[GGA-PBEsol] wurtzite InAs, S_As, -2% biaxial strain in the (0001) plane, 1/18 doping: computed gap between filled and empty levels = 0.000 eV
[rVV10] Mo4S2AsTe5 [Cm], intermediate pair configuration (remark: doubtful: the moment doesn't fit the electron count, so bands are partly filled on this k-mesh): computed gap between filled and empty levels = 0.000 eV
[PBE0] RbAgO [I4/mmm], Co_Ag, on 1 of 12 sublattice sites: computed gap between filled and empty levels = 2.893 eV, largest spin moment on one atom = 1.956 μB
[HSE] KCd4P3 [R-3m], P_Cd (q = 0) (3-fold site), -3% biaxial strain in the (0001) plane, 32-atom supercell: computed gap between filled and empty levels = 0.000 eV
[HSE] GaAl2As3 [P3m1], Mg substituting for Ga, 1 in 4: computed gap between filled and empty levels = 0.000 eV
[LAK] CdZrP2 [P3m1]: computed gap between filled and empty levels = 0.086 eV
[GGA-PBEsol] In2GaAsSb2 [Pm]: computed gap between filled and empty levels = 0.040 eV
[r²SCAN] Si3C2Ge [C2], neutral C-on-Ge antisite, 36-atom cell: computed gap between filled and empty levels = 0.115 eV
[rSCAN] HfZrSi2S2 [P4mm], Ti substituting for Zr, 1 in 4: computed gap between filled and empty levels = 0.000 eV
[GGA-PBE] ordered W0.5Mo0.5S1.5Te0.5 [P3m1], Vac_S (q = 0) (site 1 of 3), cell size N_atoms = 24: computed gap between filled and empty levels = 0.000 eV
[GGA-PBEsol] In4N3P [Pmm2], Hg substituting for In (next to 4 N), 6.25% Hg: computed gap between filled and empty levels = 0.000 eV
[GGA-PBEsol] Ba2AgSb [Fm-3m]: computed gap between filled and empty levels = 0.129 eV
[GGA-PBE] ReSTe [I-4m2, #119], neutral S antisite on the Re site, supercell of 24 atoms: computed gap between filled and empty levels = 0.000 eV
[DFT-LDA] ordered Cd0.75Hg0.25S0.5Se0.5 [Pmm2], Sb_S (next to 2 Cd and 2 Hg), on 1 of 8 sublattice sites: computed gap between filled and empty levels = 0.000 eV
[PBE+D3] ordered In0.5Ga0.5Se0.75Te0.25 [P3m1], -3% biaxial strain in the (0001) plane, indexed on the ordered cell: computed gap between filled and empty levels = 0.000 eV
[HSE] BiSc3Se2Te3S, Vac_Sc (q = 0) (next to 3 Se and 3 Te) in a sheet, cell size N_atoms = 20: computed gap between filled and empty levels = 0.000 eV